First-principles data

YAuPb, slab cut parallel to the (110) plane, about 10 Å thick, with Hg for the outermost Au
functional: r2SCAN meta-GGA
work function Φ: 4.35 eV

CdGeAs$_{2}$, slab cut parallel to the (110) plane, about 8 Å thick (on the ordered crystal's own axes)
functional: GGA-PBEsol
electron affinity χ: 4.42 eV

Ti$_{2}$NbCN$_{2}$ (space group #71), (001) slab, 18.3 Å film
functional: WC
remark: doubtful: it includes the strain energy of another functional's geometry
surface formation energy: 2.69 J/m^2

Mg$_{2}$Sb$_{3}$ (space group #164), (11$\bar{2}$0) slab, 4.8 Å film
functional: PBE+D3(BJ)
DOS within ~0.2 eV of E$_{F}$: 0.627 states/eV per atom

SrCaOsH$_{6}$ (space group #216)
functional: GGA-PBEsol
enthalpy of formation: -0.65 eV atom⁻¹

CdI2-type FeI$_{2}$, 2D sheet, 3 layers
functional: r2SCAN meta-GGA
remark: not the ground state
DOS within ~0.2 eV of E$_{F}$: 0.891 states/eV per atom
degree of spin polarisation around E$_{F}$: -100 %
maximum site-projected spin moment: 3.505 μB

PdNiAl$_{3}$ (space group #156), (11$\bar{2}$0) slab, 6.1 Å film
functional: DFT-LDA
work function Φ: 4.81 eV

LuCuNI (space group #156), (11$\bar{2}$0) slab, 7.4 Å film
functional: GGA-PBEsol
electron affinity χ: 2.63 eV